First-principles data

crystal  symmetry  system  functional  areal density of broken bonds [per nm²]  elastic stiffness C′_33 (x′_3 along the plane normal) [GPa]
HfC  Fm-3m  cleavage on the (100) plane, cut between atomic planes 2.32 Å apart, with Hf and C outermost on both sides  r²SCAN  18.6  534
VC  Fm-3m  cleavage fracture on (100) planes, cleaved between atomic layers 2.07 Å apart, each surface terminated by both V and C  r²SCAN  23.3  663
C  Fd-3m  cleavage fracture on (311) planes, fracture between adjacent planes of atoms initially 0.80 Å apart  r²SCAN  28.6  1174
ScN  Fm-3m  cleavage fracture on (100) planes, cleaved between atomic layers 2.25 Å apart, each surface terminated by both Sc and N  r²SCAN  19.8  416